InCd2AgS4 (Pmn2_1, no. 31) by DFT-r2SCAN → static permittivity 9
Th3O4Br4 (C2/m, no. 12) by DFT-r2SCAN → static permittivity 12